Simulation summary

crystal & space group & system & theory & onset energy of strong light absorption (abs. coeff. 10/μm) [eV] & reflectivity at 589 nm [%] & n at 589 nm & extinction coefficient at 589 nm & n at 193 nm & extinction coefficient at 193 nm \\
\hline
BaO2Sn & Pmmn, orthorhombic & - & mBEEF & 1.641 & 9.670 & 1.831 & 0.305 & 2.006 & 1.028 \\
LaLuAl2O6 & P-3m1 & - & DFT (PBEsol) & 4.628 & 12.52 & 2.095 & 0.000 & 2.552 & 0.906 \\
Ba3In2O6 & I4/mmm, tetragonal & - & r2SCAN meta-GGA & 3.845 & 16.09 & 2.285 & 0.317 & 2.404 & 0.839 \\
orthorhombic copper zinc silicon selenide & - & at 0.5 GPa & HSE12 & 3.541 & 22.40 & 2.797 & 0.002 & 2.671 & 1.511 \\
BiIn2LaO6 & Pmn21, orthorhombic & +1% biaxial strain in the (010) plane & DFT (PBEsol) & 3.256 & 19.76 & 2.600 & 0.000 & 1.988 & 1.403 \\
Cs2FGaH4 & P4/mmm, tetragonal & on the lattice of Cs2AlH4F & RS-DDH & 5.558 & 6.226 & 1.665 & 0.000 & 1.970 & 0.360 \\
Ca3Cu2Mg2P4 & P-3m1, trigonal & - & EV93 & 2.059 & 40.38 & 4.404 & 0.586 & 1.576 & 2.275 \\
Bi2ClLaO4 & P4/mmm, tetragonal & -0.5% biaxial strain in the (001) plane & HSE06 hybrid DFT & 4.317 & 15.48 & 2.297 & 0.000 & 2.763 & 1.262 \\